alpha-CdSO4 (Pmn2_1), (100) surface plane, film thickness 9.9 Å; GGA-PBEsol; calculated smallest direct gap 2.824 eV
SnSi5 (Imm2); HSE06@PBE; calculated smallest direct gap 1.137 eV
In3Al2NAs4 (R3m), (010) surface, 4.0 Å film; GGA-PBEsol; calculated smallest direct gap 1.627 eV
Al2O3 (R-3), (11-20) surface plane, film thickness 9.6 Å; HSE06@PBE; calculated smallest direct gap 5.479 eV [expt.: bulk Al2O3 (α, R-3c): band gap 8.8 eV (300 K)]
Zn4S3Te (P3m1); r2SCAN meta-GGA; calculated smallest direct gap 0.771 eV
KNaH2 (P4/mmm), (110) surface plane, film thickness 12.8 Å; optB88-vdW; calculated smallest direct gap 3.000 eV
chalcopyrite AgGaS2, (110) surface plane, film thickness 6.1 Å; HSE06+D3(BJ)-ATM; calculated smallest direct gap 2.953 eV [expt.: bulk AgGaS2 (I-42d): band gap 2.56 eV]
Cd5S4Se (R3m), (11-20) surface plane, film thickness 8.5 Å; GGA-PBE; calculated smallest direct gap 1.591 eV
Ge5Si (Imm2), (010) surface plane, 12.0 Å thick hydrogen-passivated film; HSE06@PBE; calculated smallest direct gap 1.533 eV
SnSiO4 (Cmmm), (010) surface plane, film thickness 12.9 Å; HSE06 hybrid DFT; calculated smallest direct gap 3.190 eV
W2MoS5Se (Cm), sheet, 2 layers; HSEsol; calculated smallest direct gap 2.044 eV
SiSn (P-6m2), (0001) surface plane, 20.9 Å thick hydrogen-passivated film; r2SCAN meta-GGA; calculated smallest direct gap 0.464 eV